DFT results

Q: What does LAK on r2SCAN geometries give for a Zn atom (bonded to 4 O; to 5 O without the defect; 3.69 Å from the defect) at interstitial H (charge +1; as a hydroxyl; nearest metals In at 2.4 Å, In at 2.6 Å, Ga at 2.9 Å, Ga at 3.0 Å and Zn at 3.2 Å) in low-density a-InGaZnO₄ model with ρ = 5.24 g·cm⁻³ (remark: such values missed their lab check; a learned potential made the glass)?
A: The C_Q(⁶⁷Zn) is 15.7 MHz.